First-principles data

ordered CdSiAs$_{1.5}$P$_{0.5}$ [C2]; DFT-PBEsol; m$_e$* 0.08 mₑ
PtCa$_2$O$_4$ [Pbam]; SCAN+rVV10; m$_e$* 0.92 mₑ
ordered CdS$_{0.2}$Se$_{0.2}$Te$_{0.6}$ [R3m]; DFT (r2SCAN); m$_e$* 0.10 mₑ
Sn$_2$TeSe$_6$ [C2/m]; TASK (remark: doubtful); m$_e$* 0.42 mₑ
Ag$_3$CuBa$_2$O$_4$ [C2/m]; DFT (r2SCAN); m$_e$* 1.09 mₑ
ZnLi$_2$GeO$_4$ [Pmn2$_1$]; HISS; m$_e$* 0.42 mₑ
CoRaO$_6$At [P312]; DFT (LDA); m$_e$* 1.02 mₑ
ordered In$_{0.4}$Ga$_{0.2}$Al$_{0.4}$As [C2]; optB88-vdW; m$_e$* 0.05 mₑ
KRb3Cl8F4 [I4/mmm]; DFT (r2SCAN); m$_e$* 0.56 mₑ
Bi$_2$SrO$_4$ [R-3m], 2D sheet, 1 layer; HSE06+D3 (remark: doubtful: two programs disagree under rVV10); m$_e$* 1.86 mₑ
Al5InPAs5 [R3]; DFT-PBEsol (remark: doubtful); m$_e$* 0.31 mₑ
ordered MgGeSb$_{1.5}$As$_{0.5}$ [C2]; DFT (r2SCAN); m$_e$* 0.08 mₑ
MnS$_2$O$_6$F$_2$ [P-3], 2D sheet, 2 layers; HISS; m$_e$* 0.61 mₑ
BiAgBaTe$_3$ [P2$_1$/m]; DFT (r2SCAN); m$_e$* 0.25 mₑ
Rb3NbSeSTe2 [Cm]; DFT (r2SCAN); m$_e$* 1.06 mₑ
Na$_5$AsO$_4$Te [P4/nmm]; DFT (r2SCAN); m$_e$* 0.35 mₑ